Simulation summary

the AgBS<sub>2</sub>(001) surface in C2/c (9.2 Å thin film) was studied in r2SCAN, where its mean nearest-neighbour distance equals 1.984 angstrom, its slab thickness between the outermost nuclei equals 8.428 angstrom and its shortest interatomic distance d<sub>min</sub> equals 1.736 angstrom.
Within r2SCAN, the BaMg<sub>2</sub>Ag<sub>4</sub>Zn(11-20) surface in R-3m (6.9 Å thin film) is found to have a mean nearest-neighbour distance of 2.793 angstrom, a slab thickness between the outermost nuclei of 5.027 angstrom and a shortest interatomic distance d<sub>min</sub> of 2.587 angstrom.
The (100) surface of SrScHfPt2 in I-4m2 (9.1 Å film) was studied in r2SCAN, where its mean nearest-neighbour distance equals 2.744 angstrom, its slab thickness between the outermost nuclei equals 6.915 angstrom and its shortest interatomic distance d<sub>min</sub> equals 2.537 angstrom.
Within HSE06, the MgHgTe<sub>2</sub>(11-20) surface in P3m1 (9.2 Å thin film) is found to have a mean nearest-neighbour distance of 2.759 angstrom, a slab thickness between the outermost nuclei of 7.393 angstrom and a shortest interatomic distance d<sub>min</sub> of 2.725 angstrom.
the Ba<sub>2</sub>UCuO<sub>6</sub>(100) surface in I4/m (5.7 Å thin film) was studied in PBEsol, where its mean nearest-neighbour distance equals 2.032 angstrom, its slab thickness between the outermost nuclei equals 4.926 angstrom and its shortest interatomic distance d<sub>min</sub> equals 1.800 angstrom.
The (001) surface of Pd2B in Pnnm (6.2 Å film) was studied in r2SCAN, where its mean nearest-neighbour distance equals 2.052 angstrom, its slab thickness between the outermost nuclei equals 4.509 angstrom and its shortest interatomic distance d<sub>min</sub> equals 2.043 angstrom.
Within PBEsol, the IrCo(001) surface in I4<sub>1</sub>/amd (5.6 Å thin film) is found to have a mean nearest-neighbour distance of 2.539 angstrom, a slab thickness between the outermost nuclei of 3.611 angstrom and a shortest interatomic distance d<sub>min</sub> of 2.530 angstrom.
The (11-20) surface of ScPo in P63/mmc (4.0 Å film) was studied in r2SCAN, where its mean nearest-neighbour distance equals 2.983 angstrom, its slab thickness between the outermost nuclei equals 2.825 angstrom and its shortest interatomic distance d<sub>min</sub> equals 2.983 angstrom.
Within HSE06, the magnesium orthogermanate(001) surface in Fddd (10.8 Å thin film) is found to have a mean nearest-neighbour distance of 1.821 angstrom, a slab thickness between the outermost nuclei of 9.596 angstrom and a shortest interatomic distance d<sub>min</sub> of 1.740 angstrom.
Within r2SCAN+D3(BJ), a 2D sheet of W<sub>4</sub>MoS<sub>6</sub>Te<sub>4</sub> in Cm (2-layer stack) is found to have a mean nearest-neighbour distance of 2.483 angstrom, a separation of the outermost nuclei along the surface normal of 10.80 angstrom and an avg. interlayer spacing of 6.795 angstrom.
Within HSE06, the (010) face of orthorhombic RbK₂I₃ in Immm (slab thickness = 10.7 Å) is found to have a mean nearest-neighbour distance of 3.576 angstrom, a slab thickness between the outermost nuclei of 7.385 angstrom and a shortest interatomic distance d<sub>min</sub> of 3.525 angstrom.
the Ti<sub>2</sub>GaSi<sub>3</sub>(010) surface in Amm2 (7.1 Å thin film) was studied in r2SCAN, where its mean nearest-neighbour distance equals 2.520 angstrom, its slab thickness between the outermost nuclei equals 5.701 angstrom and its shortest interatomic distance d<sub>min</sub> equals 2.432 angstrom.
Within HSE06, the (11-20) surface of CdAlSbSe in R3m (6.5 Å film) is found to have a mean nearest-neighbour distance of 2.521 angstrom, a slab thickness between the outermost nuclei of 4.905 angstrom and a shortest interatomic distance d<sub>min</sub> of 2.356 angstrom.
The (100) surface of TiNi2Si2 in P4/nmm (3.6 Å film) was studied in r2SCAN, where its mean nearest-neighbour distance equals 2.287 angstrom, its slab thickness between the outermost nuclei equals 2.246 angstrom and its shortest interatomic distance d<sub>min</sub> equals 2.201 angstrom.
Within PBEsol, the Rh<sub>4</sub>Ni(001) surface in Immm (6.6 Å thin film) is found to have a mean nearest-neighbour distance of 2.509 angstrom, a slab thickness between the outermost nuclei of 4.960 angstrom and a shortest interatomic distance d<sub>min</sub> of 2.480 angstrom.
Within HSE06, the Cu<sub>2</sub>CdGeSeTe<sub>3</sub>(010) surface in Cm (12.8 Å thin film) is found to have a mean nearest-neighbour distance of 2.494 angstrom, a slab thickness between the outermost nuclei of 13.23 angstrom and a shortest interatomic distance d<sub>min</sub> of 2.289 angstrom.
Within HSE06, the MgCu<sub>2</sub>SiSe<sub>3</sub>Te(010) surface in Cm (12.2 Å thin film) is found to have a mean nearest-neighbour distance of 2.367 angstrom, a slab thickness between the outermost nuclei of 12.21 angstrom and a shortest interatomic distance d<sub>min</sub> of 2.214 angstrom.
Within HSE06, the (100) surface of Tl2HgGeTe4 in I-42m (12.5 Å film) is found to have a mean nearest-neighbour distance of 2.850 angstrom, a slab thickness between the outermost nuclei of 11.40 angstrom and a shortest interatomic distance d<sub>min</sub> of 2.592 angstrom.
the CaSc<sub>4</sub>Zn<sub>5</sub>(101) surface in P4/mmm (9.9 Å thin film) was studied in r2SCAN, where its mean nearest-neighbour distance equals 2.846 angstrom, its slab thickness between the outermost nuclei equals 9.305 angstrom and its shortest interatomic distance d<sub>min</sub> equals 2.751 angstrom.
Within HSE06, the BaAg<sub>2</sub>HfSe<sub>4</sub>(001) surface in I222 (8.5 Å thin film) is found to have a mean nearest-neighbour distance of 2.632 angstrom, a slab thickness between the outermost nuclei of 7.235 angstrom and a shortest interatomic distance d<sub>min</sub> of 2.506 angstrom.
Within r2SCAN, the YIr<sub>2</sub>GaSi(100) surface in P4/nmm (4.1 Å thin film) is found to have a mean nearest-neighbour distance of 2.473 angstrom, a slab thickness between the outermost nuclei of 2.397 angstrom and a shortest interatomic distance d<sub>min</sub> of 2.323 angstrom.
the RuAsSe(100) surface in P2<sub>1</sub> (11.2 Å thin film) was studied in r2SCAN, where its mean nearest-neighbour distance equals 2.401 angstrom, its slab thickness between the outermost nuclei equals 9.511 angstrom and its shortest interatomic distance d<sub>min</sub> equals 2.332 angstrom.
Within r2SCAN+rVV10, a 2D sheet of Pt<sub>2</sub>Se<sub>3</sub>Te in C2/m (3-layer stack) is found to have a mean nearest-neighbour distance of 2.538 angstrom, a separation of the outermost nuclei along the surface normal of 13.96 angstrom and an avg. interlayer spacing of 5.439 angstrom.
Within PBEsol, a (010) film of AgInTiS3 (about 8 Å thick (on the ordered crystal's own axes), with Hg for the outermost In) is found to have a mean nearest-neighbour distance of 2.456 angstrom, a separation of the outermost nuclei along the surface normal of 5.845 angstrom and a minimum distance d<sub>min</sub> from a substitution site to any atom in the rest of the slab of 2.757 angstrom.